Computed values

formula	symmetry	system	theory	result
CrSCl	-	2D form, bilayer, parallel stacking, Cl over Cl	rVV10	largest single-site spin moment (m_max) 2.827 μB; interlayer binding energy E_b of the two sheets 0.310 J/m^2
HgGeBiSb	P-4	2 + 2 superlattice	DFT (r2SCAN)	average volume per atom 33 Å3/atom
BaPd2Ga	R-3m	-	DFT (r2SCAN)	unit-cell parameter a 4.421 Å; mass per unit volume 7.366 g/cc; mean nearest-neighbour distance 2.774 Å; mean bond length at the Pd site for 6-fold coordination 2.670 Å
intermetallic HfMn₂Co₂Zn	P4̄m2	superlattice with a 2 + 2 repeat	DFT-PBEsol	average volume per atom 13 Å3/atom
ZrTiTe2	P-6m2	1 + 1 superlattice	SCAN	optical reflectance for 589 nm light 45.62 %; n(589 nm) 3.631; k (589 nm) 2.294; n(193 nm) 1.914; k (193 nm) 2.289
Fe₂Sr₂As₂N	C2/m	-	DFT-PBEsol	average DOS within approximately ±0.4 eV of the Fermi level 0.624 states/eV per atom
Y₂La₂GePTe₂	Cmm2	superlattice with a 2 + 2 repeat	optB88-vdW	theoretical energy band gap 0.0 eV
Au2AgIn	Pmmn	-	PET-OMAD-S (machine-learned potential)	incompressibility 112 GPa
intermetallic Ni₃HgGa₂	P4/mmm	-	SevenNet-0 (machine-learned potential)	formation energy per atom -0.2 eV per atom
Sc6Ru4FeCo	P4/mmm	1 + 1 superlattice	hybrid DFT (HSE06)	theoretical energy band gap 0.0 eV
intermetallic NbFeCo₄	F4̄3m	-	PET-OMat-S (machine-learned potential)	average volume per atom 12 Å3/atom
intermetallic TiNbPd₄Al₂	P6̄m2	superlattice with a 1 + 1 repeat	DFT-PBEsol	formation energy per atom -0.6 eV per atom